Calculated properties

ZrPbF6 (Cmme), (001) surface, outermost layer Pb, subsurface 4 F, from the bulk band edges; r²SCAN; E_vac − E_CBM: 0.66 eV
K2Na(CO3)(HCO3)·2H2O (Pnma), (001) surface, outermost layer H, subsurface 2 O, from the bulk band edges; HSE; E_vac − E_CBM: 0.95 eV
Fe3Al2Si3 (P-1), (10-1) surface, ending in FeAl over Si, from the bulk band edges; r²SCAN; E_vac − E_CBM: 3.86 eV
InBiS3 (Pnma), (103) surface, outermost layer BiS, subsurface S, 3 S, InS and BiIn, from the bulk band edges; HSE; E_vac − E_CBM: 3.65 eV